Computed values

We ran r2SCAN on tetragonal Ca$_{4}$MgAu$_{5}$ (P4/mmm, no. 123) and found that its elastic stiffness constant C$_{11}$ is 83.4 GPa, its elastic stiffness constant C$_{12}$ is 47.8 GPa, its elastic stiffness constant C$_{13}$ is 48.0 GPa, its elastic stiffness constant C$_{33}$ is 91.7 GPa, its elastic stiffness constant C$_{44}$ is 22.0 GPa and its elastic stiffness constant C$_{66}$ is 30.2 GPa.